Calculated properties

Compound	Case	Method	Remark	N$_{contacts}$/A for Al(film)–W(electrode) [per nm²]	Minimum distance between Al in the film and W in the electrode [Å]	⟨d⟩ of Al(film)–W(electrode) contacts [Å]
parallel-plate capacitor of wurtzite-type AlN(0001) with both W(110) plates grounded	12 cation planes thick, bcc W strained to fit the film, abrupt single-domain model, at the interface that the polarization points toward	r2SCAN+rVV10	not checked against measurements	26.4	2.75	3.01